With r2SCAN meta-GGA, we obtain for HfCuIn in P6₃mc, no. 186 a formation energy of -0.22 eV/atom. With DFT-LDA, we obtain for Ni₃In in P6₃/mmc, no. 194 a volume of 12.1 Å³/atom. Calculations on Al₂Ni₃In in R-3m, no. 166 with WC yield a density of states within about 0.2 eV of the Fermi level of 0.484 states/eV per atom. Calculations on ZrP2O6F2 in P-3m1 with vdW-DF-cx yield a lowest optical phonon at the zone centre (negative if imaginary) of -31.53 cm⁻¹. With r2SCAN meta-GGA, we obtain for Sr2Sn4Sb3As in Cm a formation energy of -0.52 eV/atom. Calculations on Al₂TeSe₄ in I4/m, no. 87 (at 1.5 GPa) with DD-PBE0 yield a calculated smallest direct gap of 2.419 eV. With r2SCAN meta-GGA, we obtain for CoRuAu₂ in I-4m2, no. 119 (at the lattice parameters of RuRhAu₂) a net magnetic moment of 1.06 μB/atom. With DFT-LDA, we obtain for RuGe in Pm-3m, no. 221 a volume of 13.2 Å³/atom. With r2SCAN meta-GGA, we obtain for Fe₄Ir in I4/m, no. 87 (+2% uniaxial strain parallel to [110]) a lattice constant c of 2.886 Å, a density of 11.01 g/cm³, a mean distance to the nearest neighbour of 2.511 Å, a shortest distance from Fe to its first shell of neighbours of 2.500 Å, a longest distance from Fe to its first shell of neighbours of 3.040 Å and a mean transverse strain of -0.673 %. Calculations on Ti₄TaIr₃ in I4/mmm, no. 139 with r2SCAN meta-GGA yield a volume of 15.2 Å³/atom. With MACE-MPA-0 (machine-learned potential), we obtain for Ta3W2Ru in Cmm2 a formation energy of -0.09 eV/atom. Calculations on Sr₂Au₃Ge in R-3m, no. 166 (ε_biax = +0.75% in the (0001) plane) with DFT (PBEsol) yield a lowest optical phonon at the zone centre (negative if imaginary) of 42.39 cm⁻¹. With DFT (PBEsol), we obtain for Sc₂ZnGeO₆ in R3, no. 146 (under +3.6% shear between [11-20] and [1-100]) a lowest optical phonon at the zone centre (negative if imaginary) of 103.1 cm⁻¹, a mean electronic relative permittivity of 4.717 and a long-wavelength refractive index (mean over directions) of 2.172. Calculations on Mg₂ZrIn in P4/mmm, no. 123 with SOGGA11 yield a density of states within about 0.2 eV of the Fermi level of 0.521 states/eV per atom, a mean Fermi velocity of 4.293 10⁵ m/s, a shear modulus (Hill average) of 39.23 GPa, a Young's modulus (Hill average) of 95.86 GPa, an elastic constant C11 of 97.72 GPa and an elastic constant C12 of 52.44 GPa. With r2SCAN+D3(BJ)-ATM, we obtain for CdBi₂HfO₆ in R3, no. 146 (remark: doubtful) a hole mass (harmonic mean over directions) of 1.883 m_e. Calculations on Nb2Fe in P-3m1 with SCAN+rVV10 (remark: doubtful: a missing or small moment may come from starting with too little spin, or none) yield a density of states within about 0.2 eV of the Fermi level of 0.484 states/eV per atom. Calculations on rhombohedral BaTiO3 in R3m (+0.5% uniaxial strain along [11-20]) with vdW-DF3-opt2 yield an energy relative to the unstrained cell of 0.139 meV/atom and a uniaxial stress, positive in tension of 0.745 GPa. With PET-OMat-S+D3(BJ) (machine-learned potential), we obtain for K₂SnCl₂I₄ in C2/m, no. 12 a formation energy of -1.36 eV/atom. With r2SCAN meta-GGA, we obtain for reidite (zirconium orthosilicate) in I4₁/a, no. 88 a lowest optical phonon at the zone centre (negative if imaginary) of 200.0 cm⁻¹, a mean lattice thermal conductivity at 300 K of 16.41 W/(m K), a lattice thermal conductivity across the c axis at 300 K of 18.55 W/(m K), a lattice thermal conductivity along the c axis at 300 K of 12.13 W/(m K) and a mean lattice thermal conductivity at 300 K with a single isotope of each element of 16.73 W/(m K). As measured, ZrSiO4 (zircon, I41/amd) has a thermal conductivity of 5.1 W/(m K) (298 K), a thermal conductivity of 0.0401 W/(cm K) (single crystal, in the basal plane, 318.7 K, natural crystal with some impurity) and a thermal conductivity of 4.05 W/(m K) (single crystal, along c, 311 K, natural mineral, high vacuum apparatus). With r2SCAN meta-GGA, we obtain for CaHgZn2Te4 in I-4 a hole mass (harmonic mean over directions) of 0.332 m_e. With PBEsol+SOC, we obtain for barium monoferrite (BaFe₂S₄) in I4/m, no. 87 a calculated band gap of 0.50 eV. With DFT (PBEsol), we obtain for strontium arsenide (Sr₃As₂) in P-3m1, no. 164 a hole mass (harmonic mean over directions) of 0.254 m_e, a shear modulus (Hill average) of 17.54 GPa, a Young's modulus (Hill average) of 45.30 GPa, an elastic constant C11 of 67.87 GPa, an elastic constant C12 of 31.02 GPa and an elastic constant C13 of 29.45 GPa. With r2SCAN meta-GGA, we obtain for CdSiP2 in I-42d (+1.5% uniaxial strain along [100], other dimensions held) (remark: without LO-TO splitting) a highest zone-center phonon frequency of 469 cm-1. With DFT-LDA, we obtain for KNa₂Au₃Sb₂ in R-3m, no. 166 a volume of 24.2 Å³/atom.